Computed values

| compound | symmetry | theory | remark | Pugh ratio (K/G) | longitudinal sound velocity [km s⁻¹] | transverse elastic wave velocity vt [km s⁻¹] | Debye sound velocity vD [km s⁻¹] | Debye temperature θD [K] | κ_min [W m⁻¹ K⁻¹] |
|---|---|---|---|---|---|---|---|---|---|
| SrMg6Ge2 | P4/mmm | DFT-r2SCAN | metallic, and in good metals electrons carry most of the heat | 1.38 | 5.42 | 3.29 | 3.63 | 380 | 0.82 |
| La2PdAs2 | P63/mmc | r²SCAN+rVV10 | metallic, and in good metals electrons carry most of the heat | 2.06 | 4.55 | 2.47 | 2.75 | 280 | 0.62 |
| RuIr3Ga4 | Pmmm | DFT-r2SCAN | metallic, and in good metals electrons carry most of the heat | 2.46 | 5.09 | 2.61 | 2.93 | 364 | 1.0 |
| C18H36La2O18S6 | P-1 | r²SCAN+rVV10 | - | 2.34 | 4.33 | 2.26 | 2.53 | 352 | 1.1 |
| Ba3O2 | I41md | r²SCAN+rVV10 | - | 2.86 | 2.67 | 1.31 | 1.47 | 132 | 0.27 |
| WFeCo2 | P4/mmm | DFT-r2SCAN | metallic, and in good metals electrons carry most of the heat | 2.15 | 5.77 | 3.09 | 3.45 | 454 | 1.3 |
| Ca4Co3C5 | P-1 | DFT-r2SCAN | - | 2.33 | 6.06 | 3.17 | 3.54 | 420 | 1.1 |
| Ag2ZrF6 | P21/c | DFT-r2SCAN | - | 3.44 | 2.31 | 1.06 | 1.19 | 138 | 0.37 |
| Ba8Zn2Ga | C2/m | DFT-r2SCAN | metallic, and in good metals electrons carry most of the heat | 1.77 | 2.08 | 1.18 | 1.31 | 110 | 0.20 |
| PtAu2Al6 | Immm | DFT-r2SCAN | metallic, and in good metals electrons carry most of the heat | 2.88 | 4.83 | 2.35 | 2.65 | 302 | 0.78 |
| BaCuIrO6 | C2 | DFT-r2SCAN | - | 2.80 | 4.40 | 2.17 | 2.43 | 296 | 0.81 |
| Hf5Sb9 | P4/n | DFT-r2SCAN | metallic, and in good metals electrons carry most of the heat | 1.83 | 4.04 | 2.27 | 2.53 | 260 | 0.57 |
| SrSnO3 | P4/mbm | DFT-r2SCAN | - | 1.72 | 6.73 | 3.85 | 4.28 | 538 | 1.4 |
| CaPtAg | Imma | DFT-r2SCAN | metallic, and in good metals electrons carry most of the heat | 2.50 | 4.04 | 2.07 | 2.31 | 254 | 0.62 |
| AgIn | P21/m | DFT-r2SCAN | metallic, and in good metals electrons carry most of the heat | 4.17 | 3.12 | 1.33 | 1.50 | 162 | 0.42 |
| RbAg5Se3 | P4/nbm | DFT-r2SCAN | - | 3.38 | 2.79 | 1.29 | 1.45 | 152 | 0.37 |
| La8Rh5Au | I-4 | DFT-r2SCAN | metallic, and in good metals electrons carry most of the heat | 3.81 | 3.14 | 1.38 | 1.56 | 156 | 0.37 |
| Sc5Co4Ni | P4/mmm | DFT-r2SCAN | metallic, and in good metals electrons carry most of the heat | 1.62 | 5.82 | 3.38 | 3.75 | 448 | 1.1 |
| HfTaMn2 | P4/mmm | DFT-r2SCAN | metallic, and in good metals electrons carry most of the heat | 2.29 | 4.92 | 2.58 | 2.89 | 350 | 0.93 |
| CoAu3Al6 | P3m1 | DFT-r2SCAN | metallic, and in good metals electrons carry most of the heat | 2.31 | 4.95 | 2.59 | 2.90 | 341 | 0.88 |
| cesium heptafluoroxenate | P213 | DFT-r2SCAN | - | 2.28 | 2.45 | 1.29 | 1.44 | 166 | 0.42 |
| NiPd4In5 | P4/mmm | DFT-r2SCAN | metallic, and in good metals electrons carry most of the heat | 3.74 | 4.20 | 1.86 | 2.10 | 244 | 0.67 |
| Bi4SnS7 | P-3m1 | r²SCAN+rVV10 | - | 1.67 | 3.27 | 1.89 | 2.09 | 211 | 0.45 |
| copper silver selenide | Cm | r²SCAN+rVV10 | - | 3.02 | 3.03 | 1.45 | 1.63 | 178 | 0.45 |